DFT results

We ran r²SCAN+rVV10 on the neutral point defect V_S (next to 3 Cr and 1 Ni) in GaNiCr4S8 [I-4m2, No. 119] (simulation box of 28 atoms) (remark: doubtful) and found that its net spin magnetic moment per cell is 23.83 μB and its highest spin magnetic moment among all atomic sites is 3.149 μB.